Calculated properties

## tetragonal Ag2BGaS4 [I-4], absolute temperature 300 K
r2SCAN meta-GGA results
lattice thermal conductivity within one 100 nm grain (a): 0.90 W/(m K)
lattice thermal conductivity within one 100 nm grain (b): 0.90 W/(m K)
lattice thermal conductivity within one 100 nm grain (c): 0.68 W/(m K)

## tetragonal AlBiPt2Zr2 [I-42d], absolute temperature 300 K
r2SCAN meta-GGA results
lattice thermal conductivity within one 100 nm grain (a): 4.7 W/(m K)
lattice thermal conductivity within one 100 nm grain (b): 4.7 W/(m K)
lattice thermal conductivity within one 100 nm grain (c): 4.0 W/(m K)

## tetragonal Ba2Fe3O8Y [P4/mmm], absolute temperature 600 K
r2SCAN+U results
lattice thermal conductivity within one 100 nm grain (a): 2.5 W/(m K)
lattice thermal conductivity within one 100 nm grain (b): 2.5 W/(m K)
lattice thermal conductivity within one 100 nm grain (c): 1.3 W/(m K)

## monoclinic Mg3Si2Sr [C2/m], absolute temperature 600 K
r2SCAN meta-GGA results
remark: metallic, and in good metals electrons carry most of the heat; the lattice part leaves out scattering by electrons, so may be too high
lattice thermal conductivity within one 100 nm grain (a): 1.1 W/(m K)
lattice thermal conductivity within one 100 nm grain (b): 1.2 W/(m K)
lattice thermal conductivity within one 100 nm grain (c): 0.96 W/(m K)

## Mn2VO6 [P42/mnm], at 600 K
r2SCAN+U results
lattice thermal conductivity within one 100 nm grain (a): 7.3 W/(m K)
lattice thermal conductivity within one 100 nm grain (b): 7.3 W/(m K)
lattice thermal conductivity within one 100 nm grain (c): 12 W/(m K)

## orthorhombic Ba2Cl2CoO6Se2 [Pnnm], absolute temperature 300 K
r2SCAN+U results
lattice thermal conductivity within one 100 nm grain (a): 1.2 W/(m K)
lattice thermal conductivity within one 100 nm grain (b): 0.77 W/(m K)
lattice thermal conductivity within one 100 nm grain (c): 1.5 W/(m K)

## monoclinic AsPRu [P2/m], absolute temperature 300 K
r2SCAN meta-GGA results
lattice thermal conductivity within one 100 nm grain (a): 14 W/(m K)
lattice thermal conductivity within one 100 nm grain (b): 17 W/(m K)
lattice thermal conductivity within one 100 nm grain (c): 16 W/(m K)

## monoclinic KS4SiY [P21], absolute temperature 600 K
r2SCAN meta-GGA results
lattice thermal conductivity within one 100 nm grain (a): 0.79 W/(m K)
lattice thermal conductivity within one 100 nm grain (b): 0.74 W/(m K)
lattice thermal conductivity within one 100 nm grain (c): 0.37 W/(m K)